DFT results

Compound, Space group, Case, expt., Functional, Remark, Total magnetic moment per atom [μB per atom]
vanadium(IV) telluride (VTe2), -, "two-dimensional crystal, uniaxial strain of +1.5% in the sheet plane, transverse to the shortest primitive vector", -, PBE, -, 0.32
La2Rh3Ni2C4, "Fmmm, orthorhombic", -, -, PBE, -, 0.00
NaMnSiO4, "Pnma, orthorhombic", -, -, PBE+U, -, 0.57
Mg2CuZnO4, Amm2, -, -, HSE06, -, 0.12
Ag2CoGeO4, "Pc, monoclinic", -, -, r2SCAN, -, 0.00
ordered MnSe0.5Te0.5, "P-6m2, hexagonal", biaxially strained by -0.8% in the (0001) plane, -, rev-vdW-DF2, -, 0.00
CdNiVO4, "Cmcm, orthorhombic", -, -, r2SCAN, -, 0.14
Fe2CoNi5, P4/mmm, -, -, PBEsol, -, 1.31
CrVAs2Cl2, "P-6m2, hexagonal", +0.5% uniaxial strain parallel to [11-20], -, rev-vdW-DF2, doubtful, 0.07
VPtSe2Te2, "P2/m, monoclinic", lattice parameters set to TaPtSe2Te2 values, -, vdW-DF2, -, 0.25
CoNiCu2, "Pmm2, orthorhombic", "uniaxial [100] strain of +2%, laterally clamped", -, PBE, -, 0.51
CuInF4, "R-3m, rhombohedral", -, -, LDA, -, 0.02
MnFeCo, I4mm, +1.12% shear strain between [100] and [001], -, PBEsol, doubtful, 0.42
TaMo3S5Se3, P3m1, +3% biaxial strain in the (0001) plane, -, rev-vdW-DF2, -, 0.03
YMn2Si2, "I4/mmm, tetragonal", -, -, PBEsol, -, 0.68
Fe5ZnO8, F-43m, +1.2% uniaxial strain along [110], "unstrained Zn0.5Fe2.5O4 (alloy, spinel, Fd-3m): saturation moment per atom 0.829 μB", PBE, -, 1.00
CuIn2GeO6, "P-6m2, hexagonal", biaxially strained by -1.2% in the (0001) plane, -, r2SCAN, -, 0.13
Fe3Ga, "Pm-3m, cubic", lattice parameters set to Fe3Si values, -, PBEsol, -, 1.64
FePtNi6, "Cmcm, orthorhombic", "ε_biax = +1.5% in the (010) plane, all other strains zero", -, PBE, -, 0.90
PbNi2O3, "Cmmm, orthorhombic", 6 GPa, -, TPSS, -, 0.19
Zr2Mo2InTe8, "Imm2, orthorhombic", biaxially strained by +1% in the (001) plane, -, LAK, -, 0.08
Fe2PtNi, "Pmmm, orthorhombic", biaxially strained by -1.6% in the (010) plane, -, PBEsol, -, 1.56
MnCu7Sb4, "Amm2, orthorhombic", -, -, SCAN, -, 0.30
YRu3Si2, "P6/mmm, hexagonal", lattice parameters set to YRu3Al2 values, -, PBEsol, -, 0.00
WReS3Se, "P3m1, trigonal", -, -, r2SCAN+rVV10, -, 0.13
K2V4O9, "C2/m, monoclinic", -, -, r2SCAN, -, 0.27
GdYV2O8, "I-4m2, tetragonal", -, -, PBE+U, -, 0.58
Co4Cu3Al7, "P3m1, trigonal", -, -, PBE, -, 0.23
Zr4Cr3N7, "C2/m, monoclinic", -, -, r2SCAN, -, 0.57
SrTi2HfO6, "R32, rhombohedral", 3 GPa, -, HSE06, -, 0.20
CsVI3, P63/mmc, spins alternating (0001) planes, -, PBEsol, -, 0.00
VPt2Te6, "C2/m, monoclinic", -, -, LDA, -, 0.21